DFT results

Calculations on a Ga<sub>Si</sub> center in Rh<sub>2</sub>Si (space group Pnma) (1 in 8) with PET-OMat-S (machine-learned potential) yield a substitution energy of 0.9 eV.

With GGA-PBEsol, we obtain for As substituting for Si (site 13 of 13) in Ge2Si13C (space group Cm) (1 in 39) a substitution energy of 0.1 eV.

Calculations on a Lu<sub>Mo</sub> center in 2H-molybdenum ditelluride (1 in 8) with vdW-DF-C09 (remark: doubtful: it includes the strain energy of another functional's geometry) yield a substitution energy of -0.6 eV.

Calculations on a S<sub>Sb</sub> center in GaCdSbSe (space group R3m) (1 in 13) with SevenNet-l3i5 (machine-learned potential) yield a substitution energy of -0.3 eV.

With PET-OMat-S (machine-learned potential), we obtain for a Ga<sub>B</sub> center in Rh<sub>5</sub>BeMg<sub>2</sub>B<sub>2</sub> (space group P4/mbm) (1 in 8) a substitution energy of 1.5 eV.

Calculations on a Pb<sub>Zn</sub> center in stannite CZGS (space group I-42m) (1 in 4) with MS0 (remark: doubtful: it includes the strain energy of another functional's geometry) yield a substitution energy of 2.0 eV.

Calculations on a Co<sub>Zr</sub> center in zirconium pentatelluride (space group Cmcm) (1 in 6) with optB88-vdW (remark: doubtful: it includes the strain energy of another functional's geometry) yield a substitution energy of 4.8 eV.

Calculations on As substituting for Al in Fe2Al3Si (space group Fd-3m) (1 in 12) with r²SCAN yield a substitution energy of 1.3 eV.